compound, symmetry, system, method, remark, result
Ir(111) with one fcc-bound O atom per four top-layer Ir atoms (2×2 periodicity), -, "Cl atom (bonded to Ir of the surface) of reacted MoCl5 (split into Cl4Mo (on Ir and O) and Cl (on Ir)), adsorbed at a surface density of 0.98 × 10¹⁴ per cm²", r2SCAN on r2SCAN+rVV10 geometries, other products may be lower, "ground-state Bader charge of Cl -0.36 e; final-state Bader charge of Cl, including the core-hole charge 0.07 e; extra electrons in the adsorbate's Bader volumes with the core hole relative to the ground state (overestimate of charge transfer) 0.66"
Si-terminated HfSi(210) (lattice constants b < c < a) with adsorbed SiClF3, -, -, rev-vdW-DF2, this method missed its lab check on binding energies, "harmonic ΔG_ads at 200 °C, 10 Pa 0.75 eV; harmonic ΔG_ads at 300 °C, 10 Pa 0.99 eV; harmonic ΔG_ads at 400 °C, 10 Pa 1.22 eV"
added Ga atom in a-TiO2, -, electron chemical potential at midgap, r2SCAN, not checked against measurements; a learned potential made the glass, q of the most stable charge state 3 e
"hydroxylated (-111) surface of monoclinic HfO2 (2.3 terminal OH/nm², 2.3 bridging OH/nm², 2.3 H2O/nm²)", -, "N atom (in C8H26N4Zr; bonded to 2 C and Zr; one of 2 alike) of reacted Zr(NMe2)4 (turned into C8H26N4Zr (with H2 from the slab, on O)), adsorbed at a surface density of 0.76 × 10¹⁴ per cm²", PBEsol ΔSCF on r2SCAN+rVV10 geometries, "its lab check passed, but had no case like this; other products may be lower", "N 1s BE (vs. E_vac of the adsorbate-free surface, one-point calibration to experiment) 403.60 eV"
β-Ga2O3, -, "Hg-for-Ga substitution, charge 0, spin 1/2, on the Ga site with 6 O at a mean 2.00 Å, about C1 symmetry, nucleus: Ga with 4 O at 1.83 to 1.85 Å, 3.32 Å from the atom with the most spin", r2SCAN on HSE06 geometries, -, nuclear quadrupole coupling constant (NQCC) of gallium-69 13.8 MHz; atomic spin population (Voronoi partitioning) 0.000 electrons
interstitial Si near the interface of SiO2 on Si3N4, -, "1.8 Å into the amorphous SiO2 from interface 1, bonded to 1 N + 2 O + 1 Si at charge +2, bonded to 2 O + 2 Si at charge 0", HSE06, one site in one model; a metastable level; includes a wider rearrangement of the stack; the defect moves or rebonds away from this site; not converged with the cell's size; this method missed its lab check; includes rebonding, "offset ΔQ of the potential energy minima in the configuration coordinate diagram, +2/+1 23.9 amu^½ Å"
the aqueous cleavage of the Si-N bond of Si(NH2)3-NHSi(OH)3 (a cluster model of silicon nitride) by HF with H3O⁺, -, "3 further explicit waters, etchant at 1 mol/L, its parts already together, associative path", ωB97M-V/SMD//B3LYP-D4, "this method missed its lab check; the change with temperature is unreliable; probably overstates the barrier, as another protonated group would leave first; ωB97M-V's Si-N barriers are far below those from measured etch rates", maximum Gibbs energy rise from the reactants or any minimum to a later transition state at 80 °C 57.9 kJ/mol; log10 of the Eyring rate constant per bond (s⁻¹) at 80 °C and 1 M preassociated etchant 4.3
reaction Rh(Cp)* → Rh(cyclo[CCHCHCHCH])* + H* on Rh(111), -, -, harmonic transition-state theory on optB88-vdW//rev-vdW-DF2, "the same calculation in rev-vdW-DF2 missed its lab check on barriers; an adsorbate's ring lies on the surface, and has nearly left its metal", base-10 logarithm of the per-site reverse rate constant in s⁻¹ at 300 °C and unit coverages 3.9
a-InGaZnO (In:Ga:Zn = 1:4:1), -, "Ga atom (bonded to 4 O; 3.89 Å from the defect) at interstitial H (charge -1; as a hydroxyl; nearest metals Zn at 2.4 Å, Ga at 2.4 Å, Ga at 2.4 Å, Ga at 2.5 Å and Ga at 2.7 Å)", r2SCAN, "not checked against measurements; a learned potential made the glass; metals trap two of the electrons, and in HSE06 such forms are almost never as stable as charge +1; includes a lasting rearrangement of the glass; without the cell's charged background, about 0.2 eV higher per unit of positive charge; with the core hole its sign may differ", "initial-state Ga 1s core-level binding energy shift relative to the Ga average in the defect-free film 0.10 eV; Ga 1s binding energy shift in the initial-state approximation, relative to the same atom without the defect -0.10 eV"
gallium nitride GaN, P6_3mc, "B substituting for Ga at a c-type threading screw dislocation (TSD), [0001] Burgers vector, [0001] line, energetically preferred core among those found, defect–defect distance along the line 10.4 Å", HSE06 on r2SCAN geometries, "the same calculation in r2SCAN missed its lab check in Si; the core shifts or is rebuilt, so it depends on the defects' spacing", "segregation energy from the bulk (charge state 0) to the dislocation core (charge state +2), Fermi level at mid-gap, sign chosen so that positive means attraction 2.58 eV; defect–dislocation binding energy for q = 0, positive for attraction 2.11 eV"
interstitial In near the amorphous-SiO2-on-amorphous-InGaZnO4 interface (model 2), -, "3.7 Å into the amorphous SiO2 from interface 2, bonded to 4 O at charge +3, bonded to 1 O at charge +1, Fermi level at the VBM of amorphous InGaZnO4, against tetragonal In", r2SCAN, one site in one model; includes a wider rearrangement of the stack; not converged with the cell's size; not checked against measurements, E_form(q = +2) -3.56 eV
reaction Ru(acac)2(CO)2* → Ru(acac)2(CO)* + CO* on Ru(0001) precovered with 3.8 NH per nm², -, "1.59 nm² cell, acac: acetylacetonate", harmonic transition-state theory on RPBE//rev-vdW-DF2, "may be too fast, as any rise to the separated fragments isn't counted; the reactant is unbound in this method, so this means little", lg(k_fwd/s⁻¹) at 200 °C 11.6; lg(k_fwd/s⁻¹) at 300 °C 11.9; lg(k_fwd/s⁻¹) at 400 °C 12.1
wurtzite AlN, P63mc, "O on N's site next to Ti on Al's site, charge +1, spin 1/2, about Cs symmetry, nucleus: N with 3 Al at 1.88 to 1.89 Å and 1 Ti at 2.07 Å, 2.07 Å from the atom with the most spin", DD-PBE0 on HSE06 geometries, -, isotropic hyperfine parameter A_iso of ¹⁴N -3.05 MHz; axial part b of the ¹⁴N hyperfine interaction (A∥ = a_iso + 2b) 1.51 MHz; ¹⁴N nuclear quadrupole coupling constant 0.27 MHz; atomic spin population (Voronoi partitioning) 0.030 electrons
"InGaZnO4 (amorphous, quench rate = 3 K/ps)", -, "Ga atom (bonded to 4 O; 3.64 Å from the defect) at an O vacancy (charge 0; the missing O was bonded to 1 In, 1 Ga and 1 Zn; nearest metals Ga at 1.6 Å, Zn at 1.6 Å, In at 1.9 Å, Ga at 3.5 Å and Ga at 3.6 Å)", LAK on r2SCAN geometries, such values missed their lab check; a learned potential made the glass, C_Q(⁷¹Ga) 12.5 MHz
quartz (SiO2), P3_221, "H interstitial neighboring a Ge-for-Si substitution, spin magnetic moments of 0 and 1 μB in charge states +1 and 0, respectively", DD-r2SCAN, it has rearranged away from the named sites; one charge is never the lowest (negative U); such values missed their lab check, "relaxation energy in charge state +1, from the equilibrium geometry of charge state 0 3.54 eV; relaxation energy in charge state 0, from the equilibrium geometry of charge state +1 2.90 eV"
α-Al2O3, -, "Ge-for-Al substitution neighboring a Cl-for-O substitution, charge +1, spin 1/2, about C1 symmetry, nucleus: Al with 5 O at 1.77 to 2.02 Å and 1 Cl at 2.12 Å, 4.07 Å from the atom with the most spin", HSE06, this charge is never the stable one; the isotropic part lacks core polarization, smallest-magnitude principal component of A(²⁷Al) 4.70 MHz; aluminum-27 A-tensor principal value ranked second by magnitude 4.92 MHz; principal ²⁷Al hyperfine coupling of largest magnitude 6.58 MHz
ordered Hf0.5Zr0.5O2, Pc, "Ta-for-Hf substitution neighboring a Sr-for-Hf substitution, polar orthorhombic phase, Hf and Zr in alternate (001) planes, charge 0, spin 1/2, about C1 symmetry, nucleus: Zr with 7 O at 2.01 to 2.33 Å, 2.1 Å from the atom with the most spin", PBEsol on HSE06 geometries, this charge is never the stable one; the isotropic part lacks core polarization, Zr-91 spin-dipolar hyperfine constant A_dip (A∥ = A_iso + 2A_dip) 0.65 MHz
SiMe4 adsorbed on bare Cu(100), -, 0.99 intact molecules per nm², r2SCAN+rVV10, -, "Q_Bader(adsorbate), net -0.04 e; work function change upon adsorption -0.41 eV"
"cubic rocksalt (B1) Al0.75Sc0.25N with calcium and titanium substituting 8.33% and 8.33% of the cations, respectively", -, "unstressed, disorder represented by a single Al28Sc12Ti4Ca4N48 quasirandom cell", PBEsol, not checked against measurements, a 4.263 Å
β-Si3N4(0001) with 6.0 NH2 and 6.0 NH per nm², -, "band of the antisymmetric Mo-F stretch of F bonded to Mo (mixed with the torsion of NH2 bonded to Si; one mode per cell) at the reacting site after the step N-MoF5* + NH3 → N-MoF4(NH2)* + HF (earlier: MoF6 binds at N-H and loses F as HF; one surface proton had also moved), 1.5 nm² cell", rev-vdW-DF2, the product may have lower forms, average interatomic distance in the bonds that stretch 1.984 Å
a-In-Ga-O (cation ratio In:Ga = 2:1), -, "In atom (bonded to 6 O at 2.09 to 2.27 Å), pristine, quenched model 4", LAK on r2SCAN geometries, "such values missed their lab check, which had only other elements; a learned potential made the glass", ¹¹⁵In C_Q 213 MHz
Os-Al compound OsAl, Pm-3m, Mo-for-Al substitution, r2SCAN, -, Mo Bader charge 1.07 e; Mo magnetic moment 0 μ_B; Ω_rel 3.6 Å³; closest Mo-Os contact 2.61 Å; closest Mo-Al contact 3.01 Å
a-InGaZnO (In:Ga:Zn = 3:1:2), -, "Zn atom (bonded to 4 O; 2.81 Å from the defect) at an O vacancy (charge +2; the missing O was bonded to 2 In, 1 Ga and 1 Zn; nearest metals In at 2.0 Å, Ga at 2.1 Å, In at 2.6 Å, Zn at 2.8 Å and Zn at 3.2 Å)", LAK on r2SCAN geometries, such values missed their lab check; a learned potential made the glass; includes a lasting rearrangement of the glass, ⁶⁷Zn quadrupole coupling constant (C_Q) 38.0 MHz
an As vacancy near the interface of Al2O3 on In0.5Ga0.5As(110), -, "5.0 Å into the In0.5Ga0.5As from interface 1, the upper (110) face of In0.5Ga0.5As against Al2O3, at a site bonded to 2 Ga + 2 In, Fermi level at the VBM of In0.5Ga0.5As, against grey As", r2SCAN, one site in one model; not checked against measurements, E_form(q = 0) 2.91 eV
hexagonal CdS, -, Pb-for-Cd substitution, HSE06, a further charge may be stable, highest thermodynamically stable charge state 2 e; q_min (lowest stable charge state) 0.00 e
"hydroxylated anatase TiO2(001), with 4.7 terminal OH per nm²", -, "C atom (in C10H31N5Ta; bonded to 3 H and N; one of 10 alike) of reacted Ta(NMe2)5 (turned into C10H31N5Ta (with H from the slab, on O)), coverage 0.78 per nm²", r2SCAN ΔSCF on r2SCAN+rVV10 geometries, "its lab check passed, but had no case like this; the real surface's full reconstruction is left out; other products may be lower", "C 1s BE (vs. E_vac of the adsorbate-free surface, one-point calibration to experiment) 290.66 eV"
S at the coincidence interface of Ru(0001) with bcc Ta(110), -, "most stable interstitial site, one solute atom per 0.76 nm², matched at 6:5 surface cells, rotated by 19.5°, Ta strained by 0.2% and -1.8%", r2SCAN, "not checked against measurements; an idealized interface, with no sites tried inside the Ta", E_seg relative to a substitutional site in bulk Ru (negative if bound) -1.34 eV
rutile GeO2, -, "Ru-for-Ge substitution, charge +1, spin 3/2, about D2h symmetry, nucleus: O with 3 Ge at 1.88 to 1.91 Å, 3.92 Å from the atom with the most spin, mean of 8 alike", r2SCAN on HSE06 geometries, in a test radical the isotropic part was over 25% off the all-electron value, ¹⁷O isotropic hyperfine coupling constant -0.60 MHz; ¹⁷O dipolar hyperfine coupling T (A∥ = a_iso + 2T) -0.42 MHz
wurtzite ZnO, -, "Te-for-O substitution, charge +1, spin 1/2, about C1 symmetry, nucleus: O with 4 Zn at 1.94 to 2.00 Å, 3.21 Å from the atom with the most spin", PBEsol on HSE06 geometries, -, ¹⁷O isotropic hyperfine coupling constant -11.7 MHz; ¹⁷O dipolar hyperfine coupling T (A∥ = a_iso + 2T) -9.07 MHz; nuclear quadrupole coupling constant of ¹⁷O -1.60 MHz; atomic spin population (Voronoi partitioning) 0.057 electrons
N-doped antipolar Pbca Hf0.5Zr0.5O2 (3.12% of anion sites) with charge-compensating vacancies on 1.56% of the O sites, -, "in-plane lattice fixed to the polar phase's (111) plane at 0% biaxial strain, most stable orientation of this phase, one Hf16Zr16O61N2 special quasirandom structure", LDA, not checked against measurements, shortest cell edge in the pseudocubic setting 4.993 Å; intermediate pseudocubic lattice parameter 5.030 Å; largest of the three pseudocubic cell lengths 5.191 Å
Re adsorbed on free-standing single-layer 2H-MoS2, -, -, rev-vdW-DF2, the same atoms are lower as another defect; such values missed their lab check, (2+/+) charge transition level above the VBM -0.78 eV; (2+/+) charge transition level below the CBM 2.51 eV; (+2/+1) transition level referenced to vacuum -6.94 eV; (+/0) charge transition level above the VBM 0.55 eV; (+/0) charge transition level below the CBM 1.17 eV; (+1/0) transition level referenced to vacuum -5.61 eV
gaseous Mo(C6H6)2, -, name: bis(benzene)molybdenum, binary-encounter-Bethe (BEB) theory on G0W0 levels//ωB97X-D3(BJ), not checked against measurements, total electron-impact ionization cross section Q_ion(50 eV) 38.5 Å²; total electron-impact ionization cross section Q_ion(70 eV) 39.5 Å²; total electron-impact ionization cross section Q_ion(100 eV) 37.6 Å²; total electron-impact ionization cross section Q_ion(200 eV) 29.1 Å²; total electron-impact ionization cross section Q_ion(500 eV) 16.8 Å²; total electron-impact ionization cross section Q_ion(1000 eV) 10.1 Å²